Calculated properties

| Compound | Space group | Case | Method | Result |
|---|---|---|---|---|
| PbGeTe4 | I422 | +1% biaxial strain in the (001) plane, other dimensions held | r2SCAN+SOC | calculated band gap 0.00 eV |
| Hf2FeCoAl8 | I4/mmm | - | DFT-HSE06 | calculated band gap 0.00 eV |
| Hf-Ti-Cu compound HfTiCu | I4mm | - | DFT-PBEsol | frequency of the lowest Γ-point optical mode (negative values denote imaginary frequencies) 139.4 cm-1; e-ph resistivity at 300 K (I ∥ ab) 26.48 μΩ·cm; ρ_c (phonon-limited, 300 K) 35.01 μΩ·cm; λ_ep 0.312; electronic mean free path at T = 300 K 6.665 nm |
| SrHOI | P6_3mc | - | DFT-r2SCAN | frequency of the lowest Γ-point optical mode (negative values denote imaginary frequencies) 29.63 cm-1; mean electronic dielectric constant ε_∞ 3.254; n_avg (long-wavelength limit, mean over directions) 1.804; birefringence Δn (n_e − n_o) -0.005 |
| Ag2HgGeTe2S2 | C2 | - | vdW-DF | formation enthalpy -0.24 eV atom⁻¹ |
| Al2Cl2I3Br | P1 | - | vdW-DF3-opt1 | average volume per atom 30.0 Å³/atom |
| Nb-Mn compound NbMn | Pm-3m | - | r2SCAN+SOC | near-Fermi-level density of states (DOS, window half-width ≈ 0.2 eV) 0.295 states/eV per atom |
| Au2HgSiS2Se2 | C2 | - | rev-vdW-DF2 | CBM effective mass 0.43 m_0 |